Calculated properties

Li2S (P4/nmm, #129)
functional: time-dependent LDA
energy loss at the strongest EEL peak by time-dependent density functional theory: 16.9 eV

Li2Mo3Ir15 (Cmmm, #65)
functional: time-dependent r²SCAN
energy loss at the strongest EEL peak by time-dependent density functional theory: 30.6 eV